DFT results

* cyclo[C(CCH₂)CHCH(O)CHCH]* + O* → cyclo[C(CCH)CHCH(O)CHCH]* + OH* on Ru(101̄1): optB88-vdW//rev-vdW-DF2 (remark: not checked against measurements) ΔEr (each adsorbed species calculated separately) 0.27 eV